Calculated properties

crystal  case  theory  remark  length of the C–Co bond formed in the reaction, in the product geometry [angstrom]
CoCl2(10-14)  ligand transfer Cl* + Zn(C2H5)2 → C2H5* + ZnCl(C2H5), which hands C2H5 to a top Co atom (originally bonded to 5 Cl), 1.49 nm² cell  r²SCAN+rVV10  its electronic state is in doubt  1.98